Simulation summary

## Rb2NiP2 [Cmcm, No. 63]
GGA-PBE results
maximum spin magnetic moment on a single atom: 0.000 Bohr magnetons

## NaAgO [P4/mmm, No. 123]
SevenNet-l3i5 (machine-learned potential) results
bulk modulus B: 53 GPa

## Sc2Ag5Al [R-3m, No. 166], ε_[11-20] = -1%, uniaxial
GGA-PBE results
mean atomic volume: 18 Å³/atom

## In3GaAlSb5 [P1], Cm order with 42% unlike pairs
HSE results
remark: doubtful: it includes the strain energy of another functional's geometry
ΔE relative to the Cm ordered structure (37% unlike pairs): -1.008 meV/atom